[HSE06+D3] cinnabar-type mercury selenide, Te on the Se site, 1 out of 12: lattice constant a = 4.418 Å, lattice constant c = 9.844 Å, mean distance from the doped site to its 2 nearest neighbours = 2.664 Å, change in volume per atom = 1.580 %
[optB88-vdW] Mg3Rh2Cu (P4/mmm), (1 1 0) surface, slab thickness = 8.9 Å: calculated band gap = 0.00 eV
[DFT-r2SCAN] ZrVN2 (I41/amd), Fe substituting for V, 1 in 8 (remark: not the ground state): substitution energy = 1.81 eV
[DFT-PBEsol] Pt2CuIn (I4/mmm): elastic Debye temperature = 271.2 K
[HISS] tantalum disilicide (TaSi2) (P3212): density of states within about 0.4 eV of the Fermi level = 0.237 states/eV per atom
[PBEsol+D3(BJ)] Na5HCl4 (I4/mmm): hole mass (harmonic mean over directions) = 2.921 m_e
[HSEsol] La3AgO6 (P2/m), (1 1 0) surface, slab thickness = 9.5 Å: electron affinity = 3.89 eV
[DFT-PBEsol] In4NP2As (Pmm2), Te on the P site, 1 out of 8: density of states within about 0.4 eV of the Fermi level = 0.112 states/eV per atom
[DFT-PBEsol] Hf6Ir5Rh (P-1), neutral Ir-site vacancy (next to 7 Hf and 4 Ir), 24 atoms per supercell: density of states within about 0.4 eV of the Fermi level = 0.516 states/eV per atom
[DFT-r2SCAN] Ni3Ge (I4/mmm), (100) surface, 5.4 Å film: surface energy = 2.04 J/m²
[vdW-DF3-opt2] CaZrV2O8 (I-4m2), W on the vanadium site (site 1 of 2), 1 out of 6 (remark: doubtful: it includes the strain energy of another functional's geometry): substitution energy = 2.24 eV
[HSE06+D3(BJ)] Bi3Sb3O3AsS5 (Cm), near configuration: calculated gap between filled and empty levels = 0.000 eV